InGeNbO6 (P42nm) by r2SCAN -> Fröhlich coupling constant α for electrons 2.13, polaronic binding energy of a conduction electron 182 meV, electron polaron mass 1.5 m_e, dimensionless Fröhlich hole–phonon coupling constant 2.78, polaronic binding energy of a hole 241 meV, hole polaron effective mass 3.2 m_e
Na4Zr2Si3O12 (R-3c) by r2SCAN -> Fröhlich coupling constant α for electrons 2.87, polaronic binding energy of a conduction electron 191 meV, electron polaron mass 0.94 m_e, dimensionless Fröhlich hole–phonon coupling constant 6.02, mean longitudinal optical phonon energy 64 meV